Calculated properties

When In in Cmcm, #63 is calculated with sX-LDA (remark: doubtful: the k-mesh, or the interpolation on it, may be too coarse), the mean density of states in a window of roughly ±0.2 eV centred on EF is 0.439 states/eV per atom. We ran PET-MAD-S 1.6 (machine-learned potential) on Hg5Se2Te3 in R3m, #160 and found that its heat of formation is -0.2 eV/atom. We ran LDA on kotulskite (PdTe) in P6_3/mmc, #194 (uniaxial [0001] strain of -0.75%) and found that its mean density of states in a window of roughly ±0.2 eV centred on EF is 0.523 states/eV per atom. We ran PBEsol on Al2BAs3 in Imm2 (+1% biaxial strain in the (100) plane) and found that its E_strain is 2.453 meV/atom and its ⟨σ∥⟩ (tension positive) is 2.025 GPa. We ran HSE06 on Cs3RbAu2HCl in Pm and found that its computed band-gap energy is 2.9 eV. We ran r²SCAN on the magnesium cadmium selenide MgCdSe2 in R3m, #160 (uniaxial [0001] strain of -2.4%) and found that its E_strain is 3.150 meV/atom and its applied uniaxial stress (σ > 0 for tension) is -1.447 GPa. When intermetallic WCu2Ni in I4/mmm, #139 is calculated with LDA, the mean density of states in a window of roughly ±0.2 eV centred on EF is 0.604 states/eV per atom and the mean Fermi speed is 2.889 10⁵ m/s. We ran r²SCAN on 3R-AlCuO2 (under biaxial strain of +2% in the (10-10) plane) and found that its computed band-gap energy is 2.0 eV. We ran HSE06 on the lanthanum calcium titanium oxide La2CaTiO6 in R-3, #148 (lattice fixed to that of La2PbTiO6) and found that its average nearest-neighbor distance is 2.132 Å and its mean distance between the calcium site and the 6 closest atoms is 2.412 Å. When Pb2Au2LiNaTe4 in P2, #3 is calculated with optB88-vdW, the harmonic average of the effective mass of holes over crystal directions is 0.481 m_e. When Cu2PSe4 in I-42m, #121 is calculated with MS1, the mean density of states in a window of roughly ±0.2 eV centred on EF is 0.859 states/eV per atom. We ran TASK on the potassium aluminum hydride KAlH2 in Cmcm, #63 and found that its CBM effective mass is 0.28 m_e. We ran PBEsol on PdNiIn3 in P3m1 and found that its ρλ perpendicular to the c-axis is 13.00 10⁻¹⁶ Ω m², its ρλ along the c-axis is 19.56 10⁻¹⁶ Ω m², its Poisson's ratio from the Hill-averaged bulk and shear moduli is 0.303, its longitudinal sound velocity vl (polycrystalline) is 4.395 km s⁻¹, its polycrystalline transverse sound velocity is 2.337 km s⁻¹ and its elastic Debye temperature θD is 294.1 K. When cubic TaKO3 (uniaxial [111] strain of -2%) is calculated with LDA, the E_strain is 4.327 meV/atom and the applied uniaxial stress (σ > 0 for tension) is -5.308 GPa. We ran HSE06 on the magnesium cadmium zinc oxide MgCdZn2O4 in Cmmm, #65 and found that its computed band-gap energy is 2.5 eV. When wurtsalt ZnZrN2 in P3m1 (-1.5% biaxial strain in the (0001) plane) is calculated with PBEsol, the computed band-gap energy is 1.9 eV.